Calculations on an O atom (of a hydroxyl; neighbours Ga at 1.92 Å (which has 5 O), Ga at 1.94 Å (4 O); H at 0.988 Å; 0.99 Å from the defect) at an O vacancy holding two H (charge +2; as one H on metal and a hydroxyl; the missing O was bonded to 3 Ga; nearest metals Ga at 1.9 Å, Ga at 2.0 Å, Ga at 2.1 Å, Zn at 3.0 Å and Ga at 3.1 Å) in amorphous ternary oxide containing gallium and zinc in a mole ratio of 5 to 1 with HSE06 ΔSCF on r²SCAN geometries (remark: a learned potential made the glass; without the cell's charged background, about 0.2 eV higher per unit of positive charge) yield an O 1s chemical shift in binding energy, referenced to the average of all O sites in the defect-free film of 1.18 eV. Calculations on an O atom (neighbours Zn at 1.91 Å (which has 4 O), Zn at 1.93 Å (4 O), In at 2.15 Å (4 O); 3.33 Å from the defect) at an O vacancy holding one H (charge -1; as H on metal; the missing O was bonded to 3 In and 1 Zn; nearest metals In at 1.6 Å, In at 2.0 Å, Zn at 2.3 Å, In at 2.7 Å and In at 3.6 Å) in amorphous ternary oxide containing indium and zinc in a mole ratio of 1 to 3 with LAK ΔSCF on r²SCAN geometries (remark: not checked against measurements; a learned potential made the glass; it may ionize in a larger cell; metals trap two of the electrons, and in HSE06 such forms are almost never as stable as charge +1; without the cell's charged background, about 0.2 eV higher per unit of positive charge) yield an O 1s chemical shift in binding energy, referenced to the average of all O sites in the defect-free film of -1.44 eV. With HSE06 ΔSCF, we obtain for an O atom (bonded to 2 Si at 1.63 to 1.64 Å with an angle of 132°; 2.5 Å from the defect's centre; 2.8 Å into the amorphous SiO2 from the interface) at an O vacancy (charge 0; 2.7 Å into the amorphous SiO2 from the interface) in a stack of SiO2/Si0.5Ge0.5(001) stack with the Si0.5Ge0.5 coherently strained to silicon (remark: atoms' shifts narrowly missed their lab check; one small model of the interface; the alloy is an ordered stand-in) an O 1s core-level shift relative to the same atom in the defect-free structure of -0.31 eV. Calculations on an O atom (neighbours Ga at 1.90 Å (which has 4 O), Ga at 1.93 Å (4 O), Ga at 2.21 Å (5 O), In at 2.22 Å (6 O)) in amorphous phase of In-Ga-Zn-O with 3:2:1 cation stoichiometry (quenched, defect-free, sample ID 4) with r²SCAN ΔSCF (remark: not checked against measurements; a learned potential made the glass) yield an O 1s chemical shift in binding energy, referenced to the average of all O sites in the defect-free film of 0.66 eV. With HSE06 ΔSCF on r²SCAN geometries, we obtain for an O atom (neighbours Ga at 1.91 Å (which has 4 O), Ga at 1.92 Å (4 O), Ga at 1.98 Å (4 O); 2.19 Å from the defect) at an O vacancy (charge +2; the missing O was bonded to 3 Ga; nearest metals Ga at 1.8 Å, Ga at 1.8 Å, Ga at 2.3 Å, Zn at 3.3 Å and Zn at 3.4 Å) in amorphous ternary oxide containing gallium and zinc in a mole ratio of 1 to 1 (remark: not checked against measurements; a learned potential made the glass; includes a lasting rearrangement of the glass; without the cell's charged background, about 0.2 eV higher per unit of positive charge) an O 1s chemical shift in binding energy, referenced to the average of all O sites in the defect-free film of 1.18 eV. With HSE06 ΔSCF on r²SCAN+rVV10 geometries, we obtain for an O atom (bonded to H and C; donating an H bond to O) of intact adsorbed hexafluoroacetylacetone (enol) on amorphous Si2N2O surface bearing 1.7 NH2, 3.4 OH and 3.4 NH nm⁻² (coverage 0.85 × 10¹⁴ cm⁻²) (remark: not checked against measurements; one small patch, and a learned potential made the glass; the surface is metastable, as it has a lower form; at best metastable, as a reacted form is lower) a ΔE_B O 1s vs. gas-phase Hhfac O bonded to H and C of -2.59 eV. Calculations on an O atom (neighbours In at 2.04 Å (which has 6 O), In at 2.10 Å (5 O), In at 2.10 Å (6 O); 2.81 Å from the defect) at an O vacancy holding one H (charge +1; as H on metal; the missing O was bonded to 2 In, 1 Ga and 1 Zn; nearest metals Ga at 1.7 Å, In at 2.2 Å, In at 2.3 Å, Zn at 2.7 Å and Ga at 3.2 Å) in amorphous In-Ga-Zn oxide (In:Ga:Zn = 3:1:1) with r²SCAN ΔSCF (remark: not checked against measurements; a learned potential made the glass; includes a lasting rearrangement of the glass; without the cell's charged background, about 0.2 eV higher per unit of positive charge) yield an O 1s chemical shift in binding energy, referenced to the average of all O sites in the defect-free film of -0.67 eV. Calculations on an O atom (bonded to 2 Si at 1.61 to 1.63 Å with an angle of 147°; 2.5 Å from the defect's centre; 1.0 Å into the amorphous SiO2 from the Si0.75Ge0.25/SiO2 interface at the channel's upper face) at an O vacancy with added F (charge +1; at the Si0.75Ge0.25/SiO2 interface at the channel's upper face) in a stack of HfO2/SiO2 on Si0.75Ge0.25(001) strained to Si with r²SCAN ΔSCF on HSE06 geometries (remark: atoms' shifts narrowly missed their lab check; one small model of the interface; the alloy is an ordered stand-in) yield an O 1s core-level shift relative to the same atom in the defect-free structure of 0.69 eV. With r²SCAN ΔSCF, we obtain for an O atom (of a hydroxyl; neighbours In at 2.24 Å (which has 3 O), In at 2.29 Å (5 O), In at 2.33 Å (7 O); H at 0.994 Å; 0.99 Å from the defect) at interstitial H (charge -1; as a hydroxyl; nearest metals In at 2.6 Å, In at 2.6 Å, In at 2.6 Å, Ga at 2.8 Å and In at 2.9 Å) in amorphous In-Ga oxide (In:Ga = 2:1) (remark: a learned potential made the glass; it may ionize in a larger cell; metals trap two of the electrons, and in HSE06 such forms are almost never as stable as charge +1; without the cell's charged background, about 0.2 eV higher per unit of positive charge) an O 1s chemical shift in binding energy, referenced to the average of all O sites in the defect-free film of 0.60 eV. Calculations on an O atom (bonded to 3 Ti at 2.20 to 2.27 Å and 2 Zr at 2.30 to 2.37 Å; 3.0 Å from the defect's centre; 1.4 Å outside the electrode's outer plane that the polarization points away from) at N on O's site (1.3 Å outside the electrode's outer plane that the polarization points away from) in a stack of TiN(111)/o-Hf0.5Zr0.5O2/TiN(111) capacitor with 5.6 excess O atoms/nm² with LAK ΔSCF on r²SCAN geometries (remark: atoms' shifts narrowly missed their lab check; one small model of the interface; the oxide has a head-to-head domain wall; the shift's zero is unsure by a few tenths of an eV) yield a ΔE_B(O 1s) relative to the mean defect-free o-Hf0.5Zr0.5O2 line at 3–5.5 Å from the metal of -0.36 eV. With HSE06 ΔSCF, we obtain for an O atom (bonded to 2 Al at 1.78 to 1.82 Å and 1 Zn at 1.88 Å; bonded to the added Al; 1.2 Å into the amorphous HfO2 from the interface) at an O vacancy with 2 Al in place of 2 Hf beside it (charge 0; 1.1 Å into the amorphous HfO2 from the interface) in a stack of HfO2 on In3GaZn2O8 (both amorphous) (remark: atoms' shifts narrowly missed their lab check; one small model of the interface; includes a wider rearrangement of the stack; atoms move off their sites) an O 1s CLS vs. mean BE inside defect-free a-HfO2 of -0.12 eV. Calculations on an O atom (bonded to 1 Si at 1.58 Å and 1 Al at 1.74 Å with an angle of 142°; bonded to the added Al; 3.6 Å into the amorphous SiO2 from the electrode's outer plane) at Al on Si's site (3.0 Å into the amorphous SiO2 from the electrode's outer plane) in a stack of a-SiO2 between two W(110) contacts (1.8 extra O/nm²) with r²SCAN ΔSCF (remark: atoms' shifts narrowly missed their lab check; one small model of the interface; the stack has a lower, rebuilt form; includes a wider rearrangement of the stack; the shift's zero is unsure by a few tenths of an eV) yield an O 1s XPS peak shift toward higher binding energy relative to the mean line of defect-free a-SiO2 at 3–5.5 Å from the metal of -1.10 eV. With PBEsol ΔSCF on HSE06 geometries, we obtain for an O atom (bonded to 1 Si at 1.59 Å and 1 Ga at 1.80 Å with an angle of 126°; 4.1 Å from the defect's centre; 0.9 Å into the amorphous SiO2 from the interface at the Ga face (0001) of GaN) at an N vacancy with added O (charge 0; spin moment 1 μB; 1.4 Å into the GaN from the interface at the Ga face (0001) of GaN) in a stack of SiO2 on the polar faces of GaN (remark: atoms' shifts narrowly missed their lab check; one small model of the interface; the mean of any spin-split line) an O 1s CLS vs. mean BE inside defect-free a-SiO2 of -1.57 eV. With HSE06 ΔSCF, we obtain for an O atom (bonded to 3 Al at 1.77 to 1.84 Å; 3.4 Å from the defect's centre; 4.7 Å into the amorphous Al2O3 from the other interface) at an O vacancy (charge +2; 5.1 Å into the amorphous Al2O3 from the interface) in a stack of HfO2 on Al2O3 (both amorphous) (remark: atoms' shifts narrowly missed their lab check; one small model of the interface; includes a wider rearrangement of the stack) an O 1s core-level shift relative to the same atom in the defect-free structure of 1.76 eV. Calculations on an O atom (bonded to 2 Si at 1.60 to 1.64 Å with an angle of 133°; 5.9 Å from the defect's centre; 2.5 Å into the amorphous SiO2 from the interface) at an O vacancy (charge 0; 3.4 Å into the amorphous SiO2 from the interface) in a stack of monoclinic HfO2(001) slab supported on non-crystalline SiO2 with PBEsol ΔSCF on HSE06 geometries (remark: atoms' shifts narrowly missed their lab check; one small model of the interface; includes this model's interface dipole) yield an O 1s core-level shift relative to the mean binding energy inside the defect-free monoclinic HfO2 of 1.40 eV, an initial-state component of the O 1s CLS vs. the mean line in the interior of pristine m-HfO2 of -0.13 eV and a final-state component of the O 1s CLS vs. the mean line in the interior of pristine m-HfO2 of 1.53 eV. With HSE06 ΔSCF on r²SCAN geometries, we obtain for a hydroxyl's O at interstitial H (charge -1; with two electrons trapped on metals) in low-density amorphous InGaZnO4 (4.75 g/cm³) (remark: a learned potential made the glass; without the cell's charged background, about 0.2 eV higher per unit of positive charge; some sites may ionize in a larger cell; some sites aren't minima in HSE06; some sites include a lasting rearrangement of the glass; most sites are probably less stable than at charge +1) a mean O 1s core-level binding-energy shift over 34 sites (relative to the O mean in the defect-free film) of 1.08 eV, an O 1s chemical shift with respect to the average O 1s binding energy in the defect-free film, lowest of 34 sites of -0.16 eV and an O 1s core-level shift (CLS) from the mean O 1s BE of the defect-free film, maximum across 34 sites of 2.10 eV. With HSE06 ΔSCF, we obtain for an O atom (bonded to 1 H at 0.96 Å and 3 Ga at 2.02 to 2.10 Å; bonded to the added H; 1.4 Å into the β-Ga2O3 from the interface) at an O vacancy with added 2 H (charge +2; 0.6 Å into the amorphous Al2O3 from the interface) in a stack of a-Al2O3/β-Ga2O3(-201) (remark: atoms' shifts narrowly missed their lab check; one small model of the interface; the glass has partly ordered; atoms move off their sites) an O 1s core-level shift relative to the same atom in the defect-free structure of 1.92 eV. Calculations on an O atom (bonded to 2 O) of intact adsorbed O3 on clean (100) facet of the cubic polymorph of TaN (distorted structure) (coverage 0.65 × 10¹⁴ cm⁻²) with PBEsol ΔSCF on r²SCAN+rVV10 geometries (remark: not checked against measurements; the thin slab distorts; the surface is metastable, as it has a lower form; the slab is probably too thin, so it may be 0.4 eV off; at best metastable, as a reacted form is lower) yield a core-level O 1s binding-energy shift (relative to O bonded to 2 O in gaseous O3, after adding the adsorbate-free surface's work function) of -11.25 eV. With HSE06 ΔSCF, we obtain for an O atom (bonded to 1 Al at 1.76 Å and 2 Zr at 2.00 to 2.39 Å; 2.1 Å from the defect's centre; 0.4 Å into the amorphous ZrO2 from the interface) at an O vacancy (charge +1; spin moment 1 μB; 0.5 Å into the amorphous Al2O3 from the interface) in a stack of ZrO2 on Al2O3 (both amorphous) (remark: atoms' shifts narrowly missed their lab check; one small model of the interface; the mean of any spin-split line) an O 1s CLS vs. mean BE inside defect-free a-ZrO2 of 0.85 eV. With RPBE ΔSCF on r²SCAN+rVV10 geometries, we obtain for an O atom (bonded to C and Ru, and to Mo of the surface; one of 3 alike) of intact adsorbed Ru(acac)3 on clean Mo(110) (coverage 0.65 × 10¹⁴ cm⁻²) (remark: not checked against measurements; partly dissociated, with a bond stretched by over 18%; at best metastable, as a reacted form is lower) a XPS chemical shift of O 1s vs. O bonded to 2 H in H2O(g) (adsorbate-free surface work function added) of -3.88 eV. Calculations on an O atom (neighbours In at 2.05 Å (which has 5 O), In at 2.09 Å (5 O), In at 2.18 Å (5 O); 2.56 Å from the defect) at an O vacancy holding one H (charge +1; as H on metal; the missing O was bonded to 3 In and 1 Ga; nearest metals Ga at 1.8 Å, In at 2.2 Å, In at 2.5 Å, In at 2.8 Å and In at 3.6 Å) in amorphous phase of In-Ga-Zn-O with 10:1:1 cation stoichiometry with r²SCAN ΔSCF (remark: not checked against measurements; a learned potential made the glass; the structure isn't a minimum in HSE06; without the cell's charged background, about 0.2 eV higher per unit of positive charge) yield an O 1s chemical shift in binding energy, referenced to the average of all O sites in the defect-free film of 0.05 eV. Calculations on an O atom (in CH4AlO; bonded to H and Al, and to Hf of the surface; accepting an H bond from O, donating an H bond to O) of the adsorbed product of the step O-AlMe2* + H2O → O-AlMe(OH)* + CH4 (earlier: AlMe3 monomer binds at O-H and loses Me as CH4) on amorphous HfO2 with 6.7 OH per nm² (coverage 0.84 per nm²) with r²SCAN ΔSCF on r²SCAN+rVV10 geometries (remark: not checked against measurements; one small patch, and a learned potential made the glass; the product may have lower forms) yield a XPS chemical shift of O 1s vs. O bonded to 2 H in H2O(g) of -3.39 eV, an initial-state term of ΔE_B(O 1s) relative to O attached to 2 H in H2O gas of -0.30 eV and a final-state contribution to the O 1s core-level shift relative to O bonded to 2 H in gas-phase H2O of -3.09 eV. Calculations on an O atom (neighbours Ga at 1.89 Å (which has 4 O), In at 2.16 Å (4 O), In at 2.19 Å (5 O), In at 2.44 Å (5 O); 2.53 Å from the defect) at an O vacancy holding one H (charge +1; as H on metal; the missing O was bonded to 3 In; nearest metals In at 2.1 Å, In at 2.2 Å, In at 2.6 Å, Ga at 2.7 Å and Ga at 3.2 Å) in amorphous phase of In-Ga-Zn-O with 2:1:3 cation stoichiometry with HSE06 ΔSCF on r²SCAN geometries (remark: not checked against measurements; a learned potential made the glass; without the cell's charged background, about 0.2 eV higher per unit of positive charge) yield an O 1s chemical shift in binding energy, referenced to the average of all O sites in the defect-free film of 0.24 eV. With LAK ΔSCF on r²SCAN geometries, we obtain for a hydroxyl's O at an O vacancy holding two H (charge +2) in amorphous ternary oxide containing gallium and zinc in a mole ratio of 1 to 5 (remark: a learned potential made the glass; without the cell's charged background, about 0.2 eV higher per unit of positive charge; some sites include a lasting rearrangement of the glass) a mean O 1s core-level binding-energy shift over 7 sites (relative to the O mean in the defect-free film) of 1.80 eV, an O 1s chemical shift with respect to the average O 1s binding energy in the defect-free film, lowest of 7 sites of 1.24 eV and an O 1s core-level shift (CLS) from the mean O 1s BE of the defect-free film, maximum across 7 sites of 2.27 eV.